DFT results

formula & symmetry & theory & formation energy [eV atom⁻¹] & measured \\
\hline
RbClO$_4$ & I4$_1$/amd & r²SCAN+rVV10 & -0.8 & RbClO4 (Pnma): formation enthalpy -437.19 kJ/mol (298 K) \\